Relaxed structures from a DFT study of interstitial W in Al8SbAs7 (F-43m)

They can include metastable forms and reference structures, such as a clean host or a free molecule. Learned potentials proposed many of the starting structures, and made any amorphous part.

A periodic cell (Al64As56Sb8W, charge +1, atomic moments summing to 0.8 μB), relaxed in r2SCAN:
129
Lattice="-11.485 0 11.485 0 11.485 11.485 -11.485 11.485 0" pbc="T T T"
As -8.617 8.621 0.003
As -2.883 0.04 2.858
As -5.735 2.881 2.879
As -8.595 5.752 2.854
As -11.479 8.622 2.891
Al -4.31 4.33 4.308
Al -7.179 7.173 4.295
Al -10.004 10.153 4.263
Al -12.934 12.937 4.291
As -8.622 2.882 5.743
As -2.869 2.889 5.733
Sb -11.485 5.786 5.744
As -5.744 5.762 5.741
As -14.334 8.622 5.748
W -11.483 8.634 5.742
As -8.631 8.622 5.736
As -11.484 11.531 5.742
Sb -5.75 11.477 5.751
Al -7.155 4.301 7.155
Al -4.305 7.186 7.174
Al -12.962 10.154 7.221
Al -10.033 12.936 7.192
Al -15.739 12.998 7.218
Al -12.976 15.749 7.235
Al -9.892 7.226 7.333
Al -7.256 10.006 7.265
As -8.612 0.014 8.615
As -11.482 2.882 8.604
As -5.743 2.876 8.612
As -8.578 5.693 8.647
As -14.371 5.753 8.629
As -2.87 5.757 8.614
As -17.223 8.623 8.609
As -11.489 8.622 8.594
As -5.737 8.623 8.612
As -14.387 11.517 8.646
As -8.599 11.526 8.627
As -11.474 14.374 8.612
Al -12.93 7.174 10.047
Al -7.227 7.256 9.999
Al -9.961 10.006 9.969
Al -4.305 10.064 10.049
Al -12.959 12.998 9.998
Al -15.727 15.741 9.986
Al -12.915 18.672 10.049
Al -10.07 4.301 10.071
Al -15.809 10.048 10.067
Al -18.659 12.924 10.051
Al -7.156 12.941 10.069
Al -10.05 15.815 10.054
As -14.348 2.881 11.49
As -8.614 2.875 11.484
Sb -5.742 5.745 11.484
Sb -17.226 5.758 11.484
As -11.483 5.762 11.482
As -14.351 8.623 11.48
As -8.614 8.624 11.488
As -2.868 8.623 11.481
As -17.227 11.496 11.485
Sb -11.474 11.478 11.475
As -5.741 11.484 11.485
As -14.352 14.36 11.486
As -8.62 14.366 11.479
As -11.483 17.247 11.487
Sb -11.493 22.962 11.495
Al -12.918 4.33 12.915
Al -10.051 7.187 12.92
Al -18.645 10.047 12.903
Al -7.176 10.063 12.92
Al -15.793 12.924 12.917
Al -4.326 12.941 12.9
Al -12.897 15.786 12.899
Al -10.037 18.658 12.923
Al -15.73 7.244 12.98
Al -12.975 9.999 12.982
Al -21.493 12.998 12.971
Al -9.988 12.983 12.979
Al -18.725 15.741 12.984
Al -7.223 15.729 12.966
Al -15.741 18.741 12.97
Al -13.006 21.491 13
As -20.065 11.517 14.324
As -14.389 17.178 14.321
As -11.492 2.889 14.357
As -14.355 5.75 14.356
As -8.612 5.757 14.356
As -17.23 8.622 14.36
As -11.478 8.623 14.357
As -5.744 8.623 14.358
As -14.356 11.5 14.355
As -8.614 11.488 14.358
As -17.226 14.359 14.357
As -11.484 14.367 14.366
Al -13.075 18.709 15.637
Al -12.977 7.247 15.733
Al -15.728 9.998 15.736
Al -7.235 12.983 15.731
Al -21.476 15.749 15.735
Al -9.971 15.761 15.715
Al -15.711 21.491 15.705
Al -10.052 10.06 15.795
Al -12.913 12.919 15.798
Al -18.713 12.997 15.752
Al -15.813 15.785 15.813
Al -18.662 18.672 15.795
Sb -11.484 5.756 17.227
As -14.354 8.622 17.232
As -8.614 8.622 17.222
As -11.484 11.49 17.227
As -20.098 14.374 17.236
As -14.346 14.367 17.226
As -17.223 17.246 17.227
Sb -17.215 22.963 17.219
Al -12.915 10.06 18.658
Al -10.054 12.919 18.656
Al -15.732 12.983 18.723
Al -18.656 15.814 18.661
Al -12.997 15.759 18.74
Al -21.475 18.732 18.721
Al -15.789 18.659 18.674
Al -18.724 21.484 18.718
As -11.489 8.622 20.097
As -14.353 11.488 20.096
As -17.231 14.367 20.091
As -20.098 17.234 20.098
Al -12.979 12.983 21.475
Al -15.743 15.729 21.487
Al -18.722 18.729 21.473
Al -21.478 21.483 21.472

A periodic cell (Al64As56Sb8W, charge +3, atomic moments summing to 2.3 μB), relaxed in r2SCAN:
129
Lattice="-11.485 0 11.485 0 11.485 11.485 -11.485 11.485 0" pbc="T T T"
As -2.874 2.872 0.019
Sb -5.742 5.742 0.011
As -8.612 8.61 0.019
As -2.877 0.005 2.874
As -5.736 2.872 2.873
As -0.006 2.876 2.872
As -8.611 5.748 2.874
As -2.874 5.735 2.873
As -11.481 8.608 2.874
As -5.749 8.61 2.874
As -8.609 11.479 2.872
Al -4.314 4.313 4.308
Al -7.172 7.171 4.309
Al -10.055 10.055 4.33
Al -12.916 12.916 4.33
As -8.613 2.871 5.745
As -2.875 2.875 5.731
As -5.743 5.741 5.738
As -8.611 8.611 5.73
As -2.874 8.61 5.745
As -14.348 8.623 5.774
As -11.486 11.485 5.751
As -8.623 14.347 5.774
Al -7.172 4.314 7.157
Al -4.317 7.17 7.157
Al -9.996 7.251 7.224
Al -7.252 9.996 7.224
Al -12.903 10.067 7.194
Al -10.068 12.902 7.193
Al -15.721 12.975 7.224
Al -12.975 15.72 7.225
As -8.625 0.009 8.624
As -11.476 2.859 8.624
As -5.75 2.873 8.604
As -14.359 5.745 8.63
As -8.614 5.735 8.604
As -2.874 5.749 8.603
As -17.224 8.61 8.629
As -11.489 8.612 8.613
As -5.737 8.613 8.604
As -0.012 8.623 8.623
As -14.359 11.481 8.612
As -8.612 11.489 8.614
As -2.862 11.473 8.623
As -11.481 14.358 8.613
As -5.746 14.359 8.63
As -8.611 17.223 8.63
Al -10.08 4.337 10.03
Al -7.283 7.281 9.961
Al -10.007 10.007 9.974
Al -4.339 10.078 10.031
Al -18.631 12.89 10.03
Al -12.965 12.964 9.973
Al -15.69 15.688 9.962
Al -12.891 18.629 10.03
Al -12.917 7.192 10.063
Al -15.778 10.053 10.062
Al -7.193 12.917 10.063
Al -10.054 15.778 10.062
As -8.675 2.808 11.417
As -2.81 8.673 11.418
As -11.484 5.744 11.495
Sb -5.745 5.741 11.474
As -14.361 8.61 11.489
As -8.627 8.627 11.48
As -17.226 11.485 11.496
Sb -11.486 11.486 11.49
As -5.746 11.483 11.495
As -14.345 14.344 11.48
As -8.611 14.361 11.489
As -11.486 17.225 11.496
Al -12.925 4.317 12.924
Al -10.063 7.211 12.886
Al -18.653 10.044 12.925
Al -7.211 10.062 12.887
Al -15.76 12.906 12.887
Al -4.318 12.923 12.925
Al -18.829 15.623 12.884
Al -12.908 15.759 12.888
Al -10.046 18.652 12.926
Al -15.625 18.826 12.884
Al -15.736 7.234 12.987
Al -12.982 9.988 12.968
Al -21.502 12.953 13.005
Al -9.989 12.982 12.969
Al -7.235 15.735 12.988
Al -12.955 21.5 13.006
W -17.23 17.226 14.346
As -11.48 8.611 14.36
As -14.361 11.489 14.361
As -8.611 11.479 14.36
As -17.212 14.414 14.374
As -11.491 14.36 14.361
As -20.038 17.244 14.373
As -14.416 17.211 14.375
As -17.244 20.036 14.374
Al -12.991 7.234 15.727
Al -15.736 9.978 15.728
Al -7.235 12.989 15.727
Al -9.979 15.735 15.729
Al -10.082 10.081 15.777
Al -12.889 12.887 15.776
Al -18.76 12.979 15.767
Al -21.475 15.695 15.765
Al -12.98 18.758 15.767
Al -15.697 21.474 15.766
Al -15.686 15.684 15.956
Al -18.771 18.769 15.958
Sb -11.48 5.751 17.213
Sb -17.218 11.49 17.214
As -11.486 11.484 17.241
Sb -5.752 11.479 17.215
As -17.227 17.227 17.214
Sb -11.491 17.217 17.215
As -8.689 8.687 17.306
As -14.283 14.281 17.304
Al -12.926 10.043 18.654
Al -10.045 12.924 18.654
Al -18.692 15.762 18.689
Al -15.761 18.692 18.69
Al -15.757 12.95 18.763
Al -12.951 15.754 18.763
Al -21.506 18.697 18.763
Al -18.7 21.504 18.764
Al -12.991 12.988 21.49
Al -15.735 15.734 21.497
Al -18.719 18.718 21.496
Al -21.465 21.462 21.489
Sb -11.485 11.483 22.957

A periodic cell (Al32As28Sb4W, charge +1, atomic moments summing to 0.8 μB), relaxed in r2SCAN:
65
Lattice="0 11.485 0 -11.485 0 0 0 0 11.485" pbc="T T T"
As -2.844 2.848 0.004
As -11.469 5.729 0.015
Sb -5.744 5.717 0.031
As -8.603 8.608 0.003
As -5.726 11.466 0.012
Al -4.283 1.424 1.418
Al -1.42 4.278 1.423
Al -10.026 7.172 1.421
Al -7.175 10.031 1.424
Al -9.987 1.466 1.494
Al -7.32 4.128 1.454
Al -4.144 7.314 1.464
Al -1.473 9.982 1.497
As -11.467 2.86 2.868
As -5.718 2.884 2.856
As -8.566 5.729 2.853
W -5.72 5.73 2.873
As -2.873 5.721 2.857
As -11.467 8.588 2.863
As -5.733 8.578 2.859
As -8.594 11.469 2.867
As -2.865 11.472 2.865
Al -7.238 1.501 4.243
Al -9.948 4.213 4.244
Al -1.499 7.239 4.247
Al -4.212 9.951 4.246
Al -1.403 1.398 4.29
Al -10.055 10.048 4.288
Al -4.235 4.248 4.395
Al -7.205 7.212 4.397
Sb -11.466 5.727 5.71
As -11.468 11.468 5.739
Sb -5.728 11.467 5.707
As -8.603 2.847 5.761
As -2.824 2.81 5.759
As -5.719 5.735 5.766
As -8.638 8.628 5.757
As -2.846 8.605 5.759
Al -10.044 1.406 7.178
Al -4.251 1.466 7.241
Al -1.475 4.244 7.232
Al -7.169 4.282 7.173
Al -9.984 7.205 7.243
Al -4.276 7.174 7.177
Al -7.21 9.978 7.235
Al -1.409 10.043 7.178
As -11.468 2.86 8.599
As -5.732 2.867 8.62
As -8.586 5.719 8.619
As -2.865 5.726 8.619
As -11.472 8.595 8.607
As -5.722 8.588 8.616
As -8.593 11.469 8.604
As -2.857 11.467 8.607
Al -7.143 1.392 10.037
Al -1.479 1.481 9.976
Al -4.221 4.217 10.012
Al -10.062 4.31 10.036
Al -1.399 7.141 10.037
Al -7.236 7.235 10.007
Al -9.973 9.972 9.977
Al -4.31 10.054 10.036
As -8.64 2.813 11.415
As -2.819 8.632 11.424
Sb -11.472 11.466 11.467

A periodic cell (Al32As28Sb4W, charge +3, net moment 3 μB), relaxed in HSE06:
65
Lattice="0 11.485 0 -11.485 0 0 0 0 11.485" pbc="T T T"
As -5.738 0.001 0.019
As -11.481 5.744 0.019
Al -4.277 1.439 1.402
Al -7.346 4.136 1.38
Al -1.435 4.281 1.404
Al -10.042 7.204 1.402
Al -4.126 7.355 1.371
Al -7.2 10.047 1.404
Al -10.019 1.462 1.509
Al -1.458 10.023 1.502
As -2.881 0.006 2.865
As -5.722 2.942 2.878
As -0.003 2.884 2.869
W -5.732 5.749 2.863
As -2.945 5.72 2.884
As -8.539 5.759 2.878
As -5.762 8.537 2.884
As -11.476 8.6 2.865
As -8.598 11.478 2.869
Al -1.403 1.402 4.295
Al -7.265 1.509 4.266
Al -9.972 4.217 4.266
Al -1.508 7.266 4.261
Al -4.215 9.973 4.261
Al -10.08 10.078 4.295
Al -4.188 4.183 4.473
Al -7.298 7.293 4.473
As -11.481 0 5.745
As -5.739 5.742 5.704
Sb 0 5.741 5.699
Sb -5.74 11.481 5.699
As -2.792 2.786 5.82
As -8.625 2.856 5.765
As -2.854 8.628 5.758
As -8.696 8.689 5.819
Al -10.064 1.418 7.187
Al -7.202 4.279 7.173
Al -4.277 7.204 7.168
Al -1.418 10.063 7.181
Al -4.272 1.452 7.257
Al -1.455 4.265 7.255
Al -10.029 7.209 7.257
Al -7.216 10.026 7.255
As -8.609 0.012 8.613
As -11.47 2.872 8.613
As -5.746 2.88 8.612
As -8.601 5.735 8.612
As -2.875 5.752 8.607
As -5.73 8.606 8.607
As -0.006 8.616 8.611
As -2.866 11.476 8.611
Al -7.158 1.406 10.036
Al -1.481 1.486 9.971
Al -4.207 4.215 9.978
Al -10.075 4.323 10.036
Al -1.401 7.157 10.029
Al -7.267 7.274 9.978
Al -9.996 10 9.971
Al -4.324 10.081 10.029
As -8.682 2.799 11.418
As -2.791 8.69 11.404
Sb -11.479 0.003 11.463
As -2.853 2.86 11.475
Sb -5.745 5.737 11.48
As -8.621 8.629 11.475

A periodic cell (Al32As28Sb4W, charge +2, net moment 2 μB), relaxed in HSE06:
65
Lattice="0 11.485 0 -11.485 0 0 0 0 11.485" pbc="T T T"
As -5.729 0.013 0.031
As -2.843 2.872 0.001
Sb -5.746 5.736 0.026
As -11.468 5.753 0.031
As -8.61 8.639 0.001
Al -4.27 1.454 1.426
Al -7.332 4.149 1.448
Al -1.419 4.287 1.425
Al -10.027 7.212 1.426
Al -7.194 10.062 1.425
Al -10.009 1.473 1.515
Al -4.146 7.335 1.48
Al -1.464 10.017 1.507
As -8.599 0.006 2.883
As -2.86 0.02 2.875
As -11.475 2.883 2.883
As -5.709 2.932 2.886
As -2.882 5.719 2.897
As -8.55 5.772 2.886
W -5.719 5.762 2.876
As -11.462 8.622 2.875
As -5.762 8.599 2.897
Al -1.398 1.417 4.315
Al -7.248 1.521 4.263
Al -9.96 4.234 4.263
Al -1.489 7.272 4.261
Al -4.209 9.993 4.261
Al -10.064 10.083 4.315
Al -4.166 4.205 4.414
Al -7.276 7.316 4.414
Sb -5.732 0.009 5.716
Sb -11.473 5.749 5.716
As -5.729 5.753 5.686
As -11.473 0.008 5.762
As -2.802 2.808 5.821
As -8.612 2.869 5.768
As -2.846 8.636 5.758
As -8.674 8.679 5.821
Al -10.049 1.432 7.196
Al -7.179 4.302 7.164
Al -4.279 7.202 7.159
Al -1.415 10.066 7.193
Al -4.264 1.467 7.269
Al -1.455 4.272 7.26
Al -10.014 7.218 7.269
Al -7.209 10.027 7.26
As -8.597 0.022 8.625
As -11.46 2.885 8.625
As -5.739 2.897 8.622
As -8.584 5.743 8.622
As -2.871 5.761 8.616
As -5.72 8.61 8.616
As -0.003 8.618 8.628
As -2.863 11.479 8.628
Al -1.474 1.494 9.983
Al -4.21 4.237 10.001
Al -7.245 7.271 10.001
Al -9.987 10.007 9.983
Al -7.149 1.425 10.053
Al -10.056 4.333 10.054
Al -1.408 7.167 10.057
Al -4.315 10.073 10.057
As -8.658 2.824 11.445
Sb -11.476 0.006 11.476
As -2.824 8.657 11.453

A periodic cell (Al32As28Sb4W, charge +1, net moment 1 μB), relaxed in HSE06:
65
Lattice="0 11.485 0 -11.485 0 0 0 0 11.485" pbc="T T T"
Al -4.303 1.437 1.408
Al -1.401 4.29 1.396
Al -10.029 7.165 1.428
Al -7.144 10.032 1.402
Al -9.991 1.488 1.469
Al -7.218 4.235 1.477
Al -4.243 7.226 1.468
Al -1.501 9.99 1.497
As -8.563 0.014 2.822
As -2.861 0.024 2.844
As -8.585 5.749 2.843
As -2.896 5.668 2.819
As -11.47 2.876 2.864
As -5.726 2.861 2.86
As -11.472 8.608 2.881
As -5.727 8.605 2.857
Al -1.581 7.2 4.13
Al -7.21 1.488 4.25
Al -9.96 4.27 4.219
Al -4.211 9.993 4.205
Al -9.991 10.132 4.247
Al -1.433 1.434 4.281
Al -4.319 4.287 4.316
Al -7.169 7.165 4.287
As -11.464 0.029 5.723
As -8.606 2.876 5.728
As -2.846 2.874 5.727
Sb -11.465 5.788 5.726
As -5.726 5.757 5.729
W -11.467 8.634 5.726
As -8.622 8.608 5.729
As -2.823 8.615 5.717
Sb -5.723 11.448 5.725
Al -7.137 4.289 7.145
Al -10.023 1.434 7.177
Al -4.242 1.484 7.207
Al -1.489 4.272 7.232
Al -4.282 7.167 7.168
Al -7.238 9.99 7.244
Al -1.464 10.149 7.207
Al -9.867 7.199 7.324
As -8.585 0.024 8.603
As -2.893 0.008 8.637
As -11.47 2.874 8.59
As -5.722 2.861 8.592
As -8.558 5.668 8.641
As -2.864 5.748 8.607
As -11.457 8.614 8.564
As -5.723 8.603 8.594
Al -7.149 1.437 10.046
Al -1.463 1.484 9.987
Al -4.233 4.235 9.978
Al -7.208 7.226 9.989
Al -1.424 7.168 10.023
Al -9.946 9.993 9.954
Al -10.057 4.287 10.062
Al -4.313 10.027 10.057
As -8.601 2.861 11.469
As -2.849 2.861 11.468
Sb -5.725 5.723 11.469
As -11.47 5.757 11.468
As -8.6 8.605 11.471
As -2.85 8.603 11.466
Sb -11.466 11.447 11.468
As -5.726 11.482 11.47

A periodic cell (Al32As28Sb4W), relaxed in HSE06:
65
Lattice="0 11.485 0 -11.485 0 0 0 0 11.485" pbc="T T T"
As -5.74 0 0.011
As -11.481 5.741 0.011
Al -4.301 1.453 1.418
Al -7.267 4.215 1.446
Al -1.449 4.305 1.43
Al -10.028 7.18 1.419
Al -7.176 10.032 1.43
Al -10.004 1.478 1.502
Al -4.222 7.26 1.46
Al -1.488 9.993 1.501
As -2.877 0.008 2.864
As -5.714 2.896 2.86
As -0.003 2.877 2.868
As -2.887 5.726 2.878
As -8.585 5.767 2.86
W -5.731 5.751 2.892
As -11.473 8.605 2.864
As -5.756 8.594 2.878
As -8.604 11.478 2.868
Al -7.234 1.518 4.233
Al -9.964 4.248 4.233
Al -1.511 7.24 4.241
Al -4.241 9.97 4.241
Al -1.425 1.423 4.299
Al -10.059 10.056 4.299
Al -4.259 4.261 4.389
Al -7.22 7.222 4.389
As -11.479 0.002 5.738
Sb -5.742 -0.001 5.711
As -8.608 2.873 5.742
Sb -11.482 5.739 5.711
As -2.857 8.624 5.747
As -2.843 2.834 5.773
As -5.726 5.756 5.753
As -8.647 8.638 5.773
Al -10.048 1.434 7.168
Al -4.266 1.47 7.243
Al -7.171 4.31 7.159
Al -1.478 4.261 7.236
Al -10.011 7.215 7.243
Al -4.295 7.186 7.162
Al -7.221 10.003 7.237
Al -1.425 10.056 7.174
As -8.607 0.013 8.608
As -11.469 2.875 8.608
As -5.748 2.873 8.612
As -8.609 5.734 8.612
As -2.87 5.748 8.61
As -5.733 8.611 8.61
As -0.01 8.61 8.615
As -2.872 11.471 8.615
Al -1.483 1.487 9.978
Al -4.234 4.234 9.993
Al -7.248 7.247 9.993
Al -9.995 9.998 9.978
Al -7.165 1.426 10.056
Al -10.055 4.316 10.056
Al -1.428 7.16 10.056
Al -4.322 10.053 10.056
As -8.636 2.845 11.467
As -2.853 2.865 11.476
Sb -5.742 5.739 11.455
As -8.617 8.629 11.476
As -2.856 8.625 11.466
Sb -0.003 11.479 11.478

A periodic cell (Al32As28Sb4W, charge +4), relaxed in HSE06:
65
Lattice="0 11.485 0 -11.485 0 0 0 0 11.485" pbc="T T T"
As -5.736 0.001 0.031
As -2.863 2.866 -0.001
As -11.481 5.745 0.03
Sb -5.758 5.723 0.03
As -8.616 8.618 -0.001
Al -4.264 1.419 1.412
Al -1.413 4.265 1.409
Al -10.063 7.218 1.412
Al -7.217 10.069 1.409
Al -10.006 1.476 1.503
Al -1.469 10.012 1.492
Al -7.461 4.021 1.605
Al -4.029 7.452 1.613
W -5.746 5.736 2.582
As -8.607 0.002 2.872
As -2.866 0.002 2.865
As -11.479 2.875 2.872
As -5.676 2.929 2.895
As -2.926 5.659 2.905
As -8.552 5.806 2.895
As -11.479 8.615 2.865
As -5.822 8.555 2.905
Al -1.502 7.268 4.25
Al -4.214 9.979 4.249
Al -1.401 1.403 4.306
Al -7.265 1.506 4.267
Al -9.975 4.216 4.267
Al -10.078 10.081 4.306
Al -4.21 4.214 4.461
Al -7.268 7.271 4.462
As -5.738 5.743 5.683
Sb -0.002 5.746 5.703
As -2.856 8.625 5.742
Sb -5.735 11.479 5.703
As -11.48 0.002 5.756
As -2.806 2.795 5.809
As -8.626 2.855 5.76
As -8.686 8.675 5.81
Al -7.195 4.286 7.142
Al -4.284 7.198 7.135
Al -10.061 1.42 7.188
Al -4.257 1.45 7.25
Al -1.456 4.251 7.244
Al -10.031 7.225 7.25
Al -7.23 10.026 7.244
Al -1.423 10.059 7.171
As -8.602 0.019 8.62
As -11.463 2.879 8.62
As -5.761 2.878 8.601
As -8.603 5.721 8.601
As -2.867 5.777 8.594
As -5.704 8.615 8.594
As -0.017 8.613 8.616
As -2.868 11.464 8.616
Al -1.479 1.483 9.95
Al -4.153 4.172 9.887
Al -7.31 7.328 9.887
Al -9.999 10.002 9.95
Al -7.145 1.4 10.046
Al -10.081 4.337 10.046
Al -1.397 7.154 10.047
Al -4.327 10.084 10.047
As -8.646 2.835 11.408
As -2.833 8.649 11.417
Sb -11.476 0.006 11.472

A periodic cell (Al32As28Sb4W, charge +3, net moment 3 μB), relaxed in DD-RSH-CAM:
65
Lattice="0 11.485 0 -11.485 0 0 0 0 11.485" pbc="T T T"
As -5.738 0.001 0.02
As -11.481 5.744 0.02
Al -4.278 1.44 1.403
Al -7.347 4.134 1.378
Al -1.436 4.282 1.405
Al -10.041 7.203 1.403
Al -4.124 7.357 1.368
Al -7.199 10.046 1.405
Al -10.02 1.462 1.51
Al -1.458 10.024 1.503
As -2.881 0.006 2.865
As -5.722 2.943 2.878
As -0.004 2.884 2.869
W -5.732 5.749 2.864
As -2.945 5.719 2.884
As -8.538 5.759 2.878
As -5.762 8.536 2.884
As -11.475 8.6 2.865
As -8.597 11.478 2.869
Al -1.403 1.401 4.296
Al -7.265 1.511 4.265
Al -9.971 4.217 4.265
Al -1.51 7.266 4.26
Al -4.216 9.972 4.26
Al -10.08 10.078 4.296
Al -4.187 4.181 4.475
Al -7.3 7.295 4.475
As -11.481 0 5.745
As -5.739 5.742 5.704
Sb 0 5.741 5.698
Sb -5.74 11.481 5.698
As -2.79 2.784 5.822
As -8.625 2.856 5.765
As -2.854 8.628 5.758
As -8.698 8.691 5.822
Al -10.064 1.418 7.187
Al -7.201 4.28 7.172
Al -4.278 7.203 7.167
Al -1.418 10.063 7.181
Al -4.273 1.452 7.257
Al -1.455 4.265 7.255
Al -10.029 7.209 7.258
Al -7.216 10.027 7.255
As -8.609 0.012 8.614
As -11.469 2.872 8.614
As -5.747 2.88 8.612
As -8.601 5.735 8.612
As -2.875 5.752 8.606
As -5.729 8.606 8.606
As -0.006 8.616 8.611
As -2.866 11.475 8.611
Al -7.158 1.406 10.036
Al -1.482 1.486 9.971
Al -4.207 4.215 9.978
Al -10.075 4.323 10.036
Al -1.4 7.157 10.03
Al -7.267 7.274 9.977
Al -9.995 9.999 9.971
Al -4.324 10.081 10.03
As -8.684 2.797 11.417
As -2.788 8.693 11.402
Sb -11.479 0.003 11.462
As -2.853 2.86 11.475
Sb -5.745 5.737 11.479
As -8.621 8.629 11.476

A periodic cell (Al32As28Sb4W, charge +2, net moment 2 μB), relaxed in DD-RSH-CAM:
65
Lattice="0 11.485 0 -11.485 0 0 0 0 11.485" pbc="T T T"
As -5.728 0.013 0.031
As -2.843 2.872 0.001
Sb -5.746 5.736 0.025
As -11.468 5.753 0.031
As -8.61 8.639 0.001
Al -4.271 1.455 1.427
Al -7.333 4.149 1.446
Al -1.42 4.288 1.426
Al -10.026 7.211 1.427
Al -7.193 10.062 1.426
Al -10.009 1.472 1.516
Al -4.147 7.335 1.479
Al -1.464 10.018 1.508
As -8.598 0.006 2.883
As -2.86 0.02 2.875
As -11.475 2.883 2.883
As -5.709 2.934 2.886
As -2.884 5.718 2.897
As -8.547 5.772 2.886
W -5.718 5.763 2.876
As -11.461 8.621 2.875
As -5.763 8.598 2.897
Al -1.398 1.417 4.315
Al -7.247 1.523 4.262
Al -9.959 4.234 4.262
Al -1.49 7.272 4.259
Al -4.209 9.991 4.259
Al -10.064 10.083 4.315
Al -4.165 4.205 4.417
Al -7.276 7.316 4.416
Sb -5.732 0.009 5.714
Sb -11.473 5.749 5.714
As -5.729 5.752 5.686
As -11.473 0.008 5.762
As -2.801 2.806 5.823
As -8.612 2.869 5.768
As -2.846 8.635 5.758
As -8.675 8.68 5.823
Al -10.049 1.432 7.196
Al -7.179 4.302 7.164
Al -4.28 7.202 7.159
Al -1.415 10.066 7.193
Al -4.264 1.466 7.27
Al -1.454 4.272 7.261
Al -10.015 7.217 7.27
Al -7.209 10.027 7.261
As -8.596 0.022 8.625
As -11.459 2.885 8.625
As -5.739 2.897 8.622
As -8.584 5.742 8.622
As -2.871 5.762 8.616
As -5.719 8.61 8.616
As -0.003 8.618 8.628
As -2.863 11.478 8.628
Al -1.475 1.495 9.983
Al -4.21 4.237 10.001
Al -7.245 7.272 10.001
Al -9.986 10.007 9.983
Al -7.149 1.425 10.054
Al -10.056 4.333 10.054
Al -1.408 7.167 10.057
Al -4.315 10.073 10.057
As -8.659 2.822 11.444
Sb -11.476 0.006 11.475
As -2.823 8.658 11.452

A periodic cell (Al32As28Sb4W, charge +1, net moment 1 μB), relaxed in DD-RSH-CAM:
65
Lattice="0 11.485 0 -11.485 0 0 0 0 11.485" pbc="T T T"
Al -4.303 1.436 1.408
Al -1.401 4.29 1.396
Al -10.029 7.167 1.429
Al -7.143 10.032 1.402
Al -9.99 1.488 1.468
Al -7.219 4.234 1.477
Al -4.243 7.226 1.468
Al -1.5 9.989 1.498
As -8.561 0.015 2.82
As -2.86 0.024 2.844
As -8.585 5.749 2.843
As -2.896 5.667 2.819
As -11.47 2.875 2.864
As -5.725 2.862 2.86
As -11.471 8.608 2.884
As -5.726 8.605 2.858
Al -1.581 7.198 4.13
Al -7.21 1.488 4.25
Al -9.96 4.27 4.218
Al -4.21 9.992 4.206
Al -9.99 10.133 4.247
Al -1.433 1.433 4.282
Al -4.319 4.288 4.317
Al -7.17 7.166 4.287
As -11.464 0.028 5.723
As -8.605 2.876 5.728
As -2.846 2.874 5.727
Sb -11.465 5.787 5.726
As -5.726 5.758 5.729
W -11.467 8.635 5.726
As -8.624 8.608 5.728
As -2.821 8.615 5.718
Sb -5.723 11.447 5.725
Al -7.137 4.29 7.145
Al -10.023 1.434 7.176
Al -4.241 1.484 7.207
Al -1.489 4.271 7.232
Al -4.281 7.168 7.168
Al -7.24 9.989 7.243
Al -1.465 10.149 7.207
Al -9.867 7.197 7.324
As -8.585 0.024 8.603
As -2.893 0.008 8.638
As -11.47 2.874 8.59
As -5.723 2.861 8.592
As -8.558 5.667 8.642
As -2.864 5.749 8.608
As -11.458 8.614 8.561
As -5.723 8.603 8.594
Al -7.149 1.437 10.046
Al -1.463 1.484 9.987
Al -4.233 4.234 9.977
Al -7.208 7.226 9.988
Al -1.423 7.169 10.023
Al -9.947 9.992 9.952
Al -10.058 4.287 10.062
Al -4.314 10.026 10.057
As -8.601 2.862 11.469
As -2.848 2.861 11.468
Sb -5.724 5.723 11.469
As -11.47 5.758 11.468
As -8.6 8.605 11.47
As -2.849 8.603 11.466
Sb -11.466 11.446 11.468
As -5.726 11.482 11.469

A periodic cell (Al32As28Sb4W), relaxed in DD-RSH-CAM:
65
Lattice="0 11.485 0 -11.485 0 0 0 0 11.485" pbc="T T T"
As -5.74 0 0.012
As -11.481 5.741 0.012
Al -4.302 1.454 1.419
Al -7.267 4.214 1.446
Al -1.45 4.306 1.43
Al -10.027 7.18 1.419
Al -7.175 10.031 1.431
Al -10.004 1.478 1.503
Al -4.222 7.26 1.459
Al -1.489 9.993 1.501
As -2.877 0.008 2.865
As -5.713 2.899 2.861
As -0.003 2.878 2.869
As -2.891 5.726 2.878
As -8.582 5.768 2.861
W -5.73 5.751 2.892
As -11.473 8.604 2.864
As -5.756 8.591 2.878
As -8.603 11.478 2.869
Al -7.233 1.519 4.232
Al -9.963 4.248 4.232
Al -1.513 7.24 4.24
Al -4.241 9.969 4.24
Al -1.425 1.423 4.299
Al -10.059 10.056 4.299
Al -4.259 4.261 4.39
Al -7.221 7.223 4.39
As -11.479 0.002 5.738
Sb -5.742 -0.001 5.71
As -8.608 2.873 5.742
Sb -11.482 5.739 5.71
As -2.857 8.624 5.747
As -2.843 2.834 5.773
As -5.726 5.755 5.75
As -8.648 8.639 5.773
Al -10.048 1.434 7.168
Al -4.266 1.47 7.244
Al -7.171 4.311 7.158
Al -1.478 4.26 7.237
Al -10.011 7.215 7.244
Al -4.296 7.185 7.161
Al -7.221 10.003 7.237
Al -1.425 10.056 7.174
As -8.607 0.013 8.608
As -11.468 2.875 8.608
As -5.748 2.873 8.612
As -8.608 5.733 8.612
As -2.87 5.748 8.609
As -5.733 8.611 8.61
As -0.01 8.61 8.615
As -2.872 11.471 8.615
Al -1.484 1.487 9.977
Al -4.234 4.233 9.993
Al -7.248 7.248 9.993
Al -9.994 9.998 9.978
Al -7.165 1.426 10.056
Al -10.056 4.316 10.056
Al -1.428 7.159 10.056
Al -4.322 10.053 10.056
As -8.636 2.845 11.467
As -2.852 2.865 11.476
Sb -5.742 5.739 11.456
As -8.617 8.629 11.476
As -2.856 8.626 11.466
Sb -0.003 11.479 11.478
